r2SCAN+rVV10 run on MoNb3S7Se (space group R3m), Se_i× center, 36 atoms/cell (remark: doubtful: the cells may differ in a second way, such as a distortion that only some of them made, so their differences needn't come from the stated change) finished: maximum atomic displacement in the host lattice = 1.456 Å
r2SCAN+rVV10 run on beta-TaNO, Pt_Ta center, on 1 of 8 sublattice sites finished: energy of substitution = 9.02 eV
LDA run on CaTaN2 (space group R-3m), (10-10) surface, 5.4 Å film (remark: doubtful: it includes the strain energy of another functional's geometry) finished: specific surface energy = 2.39 J/m^2
PBEsol run on Co2YGe2 (space group I4/mmm) finished: density of states within about 0.2 eV of the Fermi energy = 0.650 states/eV per atom
HSE06 run on AlFe4Hf5 (space group P4/mmm), (110) facet, film 8.8 angstroms in thickness (remark: doubtful) finished: vacuum work function = 4.21 eV
HSE06 run on GaZnIr2 (space group P4/mmm), V_Ga× center, 32 atoms/cell finished: density of states within about 0.4 eV of the Fermi energy = 0.257 states/eV per atom
PBEsol run on CoFeCuGe2 (space group P2/c), Au_Cu center, on 1 of 6 sublattice sites finished: density of states within about 0.4 eV of the Fermi energy = 0.681 states/eV per atom
HSE06 run on Ir3Ni4 (space group I4/mmm), Rh substituting for Ir (next to 8 Ir and 4 Ni), 1 in 15 finished: density of states within about 0.4 eV of the Fermi energy = 0.793 states/eV per atom
WC run on Zr5SnGe2 (space group Fmmm) finished: density of states within about 0.4 eV of the Fermi energy = 0.984 states/eV per atom
HSE06 run on InCu2LaO4 (space group P-3m1), (11-20) facet, film 3.6 angstroms in thickness finished: IP = 5.12 eV
r2SCAN run on GeS2 (space group Fdd2), Se_S center (site 1 of 3), on 1 of 24 sublattice sites finished: lattice parameter along the a axis = 11.14 Å, lattice parameter b = 22.78 Å, lattice parameter c = 7.991 Å, ⟨d⟩ from the doped site to its 2 NNs = 2.356 Å, per-atom volume change ΔV/V0 = 0.717 %
LDA run on CoLa2Si (space group R3m) (remark: doubtful: it includes the strain energy of another functional's geometry) finished: formation energy = -0.45 eV atom⁻¹
r2SCAN run on WCo3Al2 (space group P4/mmm) finished: computed band gap = 0.00 eV
r2SCAN run on ferroelectric orthorhombic ZrO2, In_Zr center, on 1 of 8 sublattice sites finished: net magnetic moment of the simulation cell (spin only) = 0.999 μB, highest spin magnetic moment among all atomic sites = 0.164 μB
PBEsol run on VWRh4 (space group P2/m) (remark: doubtful: it relaxed to a cell whose proportions differ from the given one's by over 8%) finished: atomic volume = 13.8 Å3/atom
HSE06 run on BiTiHf (space group Pnma), (010) facet, film 7.6 angstroms in thickness finished: density of states within about 0.2 eV of the Fermi energy = 0.801 states/eV per atom
HSE06 run on Ti2Pd2GaBi (space group I-42d), neutral Ti-on-Pd antisite, 24-atom cell, from the pure elements (remark: doubtful: it includes the strain energy of another functional's geometry) finished: formation energy E_f = 2.99 eV
r2SCAN+D3(BJ)-ATM run on HfCdF6 (space group Fm-3m), (001) facet, film 12.6 angstroms in thickness finished: specific surface energy = 0.39 J/m^2
GFN1-xTB (tight binding) run on Al2In2NP3 (space group Amm2) finished: atomic volume = 21.4 Å3/atom
HSE03 run on AgAu2RhSc4 (space group R-3m), (11-20) facet, film 9.4 angstroms in thickness (remark: doubtful: it includes the strain energy of another functional's geometry) finished: specific surface energy = 1.20 J/m^2
PET-OMat-S (machine-learned potential) run on WTa (space group Fd-3m), (311) facet, film 5.8 angstroms in thickness finished: specific surface energy = 3.23 J/m^2
HISS run on K2NiF4-type Ca2SiO4, (001) facet, film 11.6 angstroms in thickness finished: IP = 5.43 eV
LDA run on Hf5Se6Te4 (space group Cm), ultrathin sheet, layer count 1 finished: density of states within about 0.2 eV of the Fermi energy = 0.157 states/eV per atom
PBEsol run on Zn10S2TeSe7 (space group C2), middle impurity pair (remark: doubtful: the cell, or its vacuum, may be too small for this result) finished: pair binding energy (negative = bound) = -0.019 eV
HSEsol run on Ga2Cu3NiHf2 (space group P3m1), (11-20) facet, film 6.2 angstroms in thickness finished: vacuum work function = 4.82 eV
PBEsol run on In2NAs (space group Pmc21), (110) surface, 10.1 Å film finished: specific surface energy = 0.53 J/m^2
r2SCAN run on Ir3Fe4 (space group I4/mmm) (remark: doubtful) finished: atomic volume = 13.1 Å3/atom
r2SCAN run on AlPtRuTi (space group P4mm), Mn_Ti center, on 1 of 8 sublattice sites finished: density of states within about 0.4 eV of the Fermi energy = 0.374 states/eV per atom, spin polarization near the Fermi level = 4.61 %, net magnetic moment of the simulation cell (spin only) = 5.11 μB, highest spin magnetic moment among all atomic sites = 4.123 μB
PET-OMat-S (machine-learned potential) run on HgBeS2 (space group Pmn2_1) finished: Voigt–Reuss–Hill shear modulus = 31.46 GPa, aggregate Young's modulus Y (VRH) = 81.23 GPa, Poisson's ratio (Hill) = 0.291, polycrystalline longitudinal elastic wave velocity vl = 4.300 km s⁻¹, transverse elastic wave velocity in the polycrystal = 2.334 km s⁻¹, Debye temperature from elastic constants = 287.2 K
PBEsol run on Ac2Li6As3P (space group Cm) finished: directional harmonic mean hole mass ⟨1/mh*⟩⁻¹ = 0.362 m0, Voigt–Reuss–Hill shear modulus = 39.59 GPa, aggregate Young's modulus Y (VRH) = 94.86 GPa, highest Gamma-point phonon wavenumber of the calculated cell = 416.7 cm⁻¹, mixing energy relative to Li3AcP2 and Li3AcAs2 in the P-3m1 structure = 1.926 meV per atom, Poisson's ratio (Hill) = 0.198
rigid-ion Morse (force field) run on Zr4CaSr3O12 (space group Pm) finished: mixing energy relative to SrZrO3 and CaZrO3 in the Pnma structure = 9.961 meV per atom
r2SCAN run on Ga2Co3Ge (space group Cmmm), V_Co× center (next to 6 Co, 4 Ga and 4 Ge), 24 atoms/cell finished: density of states within about 0.4 eV of the Fermi energy = 0.438 states/eV per atom, spin polarization near the Fermi level = 10.51 %, net magnetic moment of the simulation cell (spin only) = 6.433 μB, highest spin magnetic moment among all atomic sites = 0.919 μB